DFT results

formula	case	functional	remark	result
dimer-reconstructed Si0.5Ge0.5(100) bearing OH on Si and H on Ge in all dimers, in an alternating left-right pattern along the row	surface O atom (bonded to Si, and to Zn of the adsorbate; level with the adsorbate-free surface's top heavy atom) beside the adsorbed product of the step O-H* + ZnEt2 → O-ZnEt* + C2H6, areal coverage of 0.82 per square nanometer	HSE06 ΔSCF on r2SCAN+rVV10 geometries	its lab check passed, but had no case like this; one random arrangement of the alloy; the product may have lower forms	O 1s BE (vs. E_vac of the adsorbate-free surface, one-point calibration to experiment) 534.93 eV
hydroxylated w-ZnO(0001) with a bridging OH coverage of 5.6 nm⁻²	surface O atom (bonded to 2 H and Zn; donating an H bond to F, donating an H bond to O; 0.5 Å above the adsorbate-free surface's top heavy atom) beside intact adsorbed MoF6, areal coverage of 0.92 per square nanometer	HSE06 ΔSCF on r2SCAN+rVV10 geometries	its lab check passed, but had no case like this; the slab has an unscreened polarization field; partly dissociated, with a bond stretched by over 18%; the slab's own field lowers the top's lines by roughly 0.2 eV against the substrate's; a bond of the surface opens	O 1s BE (vs. E_vac of the adsorbate-free surface, one-point calibration to experiment) 536.03 eV; O 1s binding energy shift relative to the substrate peak 2.91 eV
SnO2(110) (rutile), hydroxylated, with 4.7 terminal OH/nm² and 4.7 bridging OH/nm²	O atom (in C2H3O2; bonded to C; accepting an H bond from O) of the adsorbed product of the step OH* + AcOH → OAc* + H2O, areal coverage of 0.78 per square nanometer	HSE06 ΔSCF on r2SCAN+rVV10 geometries	its lab check passed, but had no case like this; the product may have lower forms	O 1s BE (vs. E_vac of the adsorbate-free surface, one-point calibration to experiment) 537.04 eV; O 1s binding energy shift relative to the substrate peak 1.01 eV
hydroxylated (0001) surface of hexagonal La2O3 with 10.0 OH groups per nm²	O atom (bonded to H and C, and to La of the surface; donating an H bond to O) of intact adsorbed HCOOH, areal coverage of 0.83 per square nanometer	r2SCAN ΔSCF on r2SCAN+rVV10 geometries	its lab check passed, but had no case like this; one of several forms of this termination; the surface is metastable, as it has a lower form; at best metastable, as a reacted form is lower; a bond of the surface opens; a little less sure, as it converged slowly	O 1s BE (vs. E_vac of the adsorbate-free surface, one-point calibration to experiment) 535.97 eV
hydroxylated anatase TiO2(001), with 4.7 terminal OH per nm²	surface O atom (bonded to H and Ti, and to Al of the adsorbate; donating an H bond to O; level with the adsorbate-free surface's top heavy atom) beside intact adsorbed AlMe3, coverage 0.78 per nm²	HSE06 ΔSCF on r2SCAN+rVV10 geometries	its lab check passed, but had no case like this; the real surface's full reconstruction is left out; at best metastable, as a reacted form is lower	O 1s BE (vs. E_vac of the adsorbate-free surface, one-point calibration to experiment) 536.87 eV; O 1s binding energy shift relative to the substrate peak 1.11 eV
α-cristobalite SiO2(101) with 4.9 single silanols per nm²	surface O atom (bonded to Si, and to In of the adsorbate; 0.3 Å below the adsorbate-free surface's top heavy atom) beside the adsorbed product of the step O-InMe2* → O-In(CH2)* + CH4 (earlier: InMe3 binds at O-H and loses Me as CH4), coverage 0.61 per nm²	PBEsol ΔSCF on r2SCAN+rVV10 geometries	its lab check passed, but had no case like this; the product may have lower forms	O 1s BE (vs. E_vac of the adsorbate-free surface, one-point calibration to experiment) 536.66 eV; O 1s binding energy shift relative to the substrate peak -1.28 eV
clean Mo(110)	O atom (bonded to C, and to 2 Mo of the surface) of intact adsorbed HCHO, areal coverage of 0.89 per square nanometer	r2SCAN ΔSCF on r2SCAN+rVV10 geometries	-	O 1s BE (vs. EF, one-point calibration to experiment) 531.21 eV
metal-insulator-metal stack (amorphous ZrO2, TiN(001) electrodes, O excess of 5.2 atoms/nm²)	O atom (bonded to 3 Zr at 2.00 to 2.25 Å; 1.9 Å from the defect's centre; 5.3 Å into the amorphous ZrO2 from the electrode's outer plane) at an O vacancy (4.1 Å into the amorphous ZrO2 from the electrode's outer plane) in a stack	LAK ΔSCF on r2SCAN geometries	atoms' shifts narrowly missed their lab check; one small model of the interface; includes a wider rearrangement of the stack; atoms move off their sites; a lower structure may be missing; the oxide's binding energies are probably too high	Fermi-level-referenced O 1s binding energy (calibrated with one measured line) 529.87 eV